Simulation summary

We ran r2SCAN+rVV10//rev-vdW-DF2 on the reaction MoH2Cp2* + O* → MoH2(cyclo[CCHCHCHCH])(Cp)* + OH* on Mo(110) (remark: the same calculation in rev-vdW-DF2 missed its lab check; a lower minimum lies just before the saddle; the top lies below the separated reactants or products) and found that its activation energy Ea (reference: reactants adsorbed separately) is -0.10 eV. We ran optB88-vdW//rev-vdW-DF2 on the step Ir(CH2CHCH2)* + O* ⟶ CH2CH(CH2)O* + Ir* on the Ir(211) slab (remark: the same calculation in rev-vdW-DF2 missed its lab check; the saddle is only one stage's, and another may be higher; DFT didn't follow the whole path) and found that its activation energy Ea (reference: reactants adsorbed separately) is 2.44 eV. When H2* + I* → HI* + H* on an Al-terminated Al3Ti(110) slab is calculated with RPBE//rev-vdW-DF2, the activation energy Ea (reference: reactants adsorbed separately) is 1.53 eV. We ran optB88-vdW//rev-vdW-DF2 on the reaction tmm* + O* → CH2C(CH)CH2* + OH* on Ru(10-11) (tmm: trimethylenemethane) (remark: the same calculation in rev-vdW-DF2 missed its lab check) and found that its activation energy Ea (reference: reactants adsorbed separately) is 1.50 eV. When the reaction AlH(CH3)2Cl* + Rh(CO)2* → Al(CH3)2Cl* + RhH(CO)2* on Al/Rh-terminated RhAl(110) is calculated with rev-vdW-DF2 (remark: this method missed its lab check; a bond is so stretched that an adsorbate may be little more than its pieces; the saddle has no imaginary mode on a rigid slab; the barrier may be far too high, as the path may not begin at the reactant's lowest pose), the activation energy Ea (reference: reactants adsorbed separately) is 0.93 eV. We ran rev-vdW-DF2 on the surface step CH2CCHCH* + O* → CHCHCCH* + OH* on the (111) face of rhodium (remark: this method missed its lab check) and found that its activation energy Ea (reference: reactants adsorbed separately) is 1.44 eV. We ran rev-vdW-DF2 on the surface step CHCHCHO* + O* → CCHCHO* + OH* on the (111) face of copper (remark: this method missed its lab check) and found that its activation energy Ea (reference: reactants adsorbed separately) is 0.95 eV.